Simulation summary

Task: estimate the hybrid DFT (HSE06) result for interstitial O near the interface of amorphous ZrO2 on amorphous Al2O3 (4.9 Å into the amorphous Al2O3 from interface 1, bonded to 2 Al + 1 O at charge +2, bonded to 4 Al at charge -2) (remark: one site in one model; a metastable level; includes a wider rearrangement of the stack; not converged with the cell's size; this method missed its lab check).
Answer: vertical transition level relative to the a-ZrO2 valence band maximum, q = -1 → -2 3.72 eV, reorganization energy in the final charge state, q = -1 → -2 2.04 eV, vertical transition level relative to the a-ZrO2 valence band maximum, q = -2 → -1 0.26 eV, reorganization energy in the final charge state, q = -2 → -1 1.42 eV and mass-weighted displacement ΔQ between charge states -1 and -2 3.1 amu^½ Å

Task: estimate the hybrid DFT (HSE06) result for an O vacancy near the interface of amorphous ZrO2 on amorphous SiO2 (0.3 Å into the amorphous SiO2 from interface 2, at a site bonded to 1 Si + 2 Zr) (remark: one site in one model; one charge is only metastable; includes a wider rearrangement of the stack; this method missed its lab check; includes rebonding).
Answer: vertical transition level relative to the a-ZrO2 valence band maximum, q = +1 → +2 0.83 eV, reorganization energy in the final charge state, q = +1 → +2 4.44 eV and mass-weighted displacement ΔQ between charge states +2 and +1 13.3 amu^½ Å